crystal, symmetry, experimental value, theory, result
corundum-type indium oxide, -, "In2O3 (cubic, Ia-3): band gap 2.8 eV (direct)", r²SCAN, calculated min. direct gap 1.836 eV
ordered Mg₀.₄Cd₀.₆Te, "R-3m, #166", -, optB88-vdW, density of states N(E) averaged over approximately EF ± 0.2 eV 0.347 states/eV per atom